DFT results

compound	symmetry	system	theory	bond distance r_Zr–N (bond with the largest elongation, shear strain 17.5%) [Å]	bond distance r_Zr–N (bond with the largest elongation, shear strain 21%) [Å]	bond distance r_Zr–N (bond with the largest elongation, shear strain 24.5%) [Å]	bond distance r_Zr–N (bond with the largest elongation, shear strain 28%) [Å]	bond distance r_Zr–N (bond with the largest elongation, shear strain 31.5%) [Å]
cubic zirconium nitride (ZrN)	Fm-3m	fully relaxed (111)[1-10] shear deformation	r2SCAN	2.462	2.510	2.566	2.630	2.705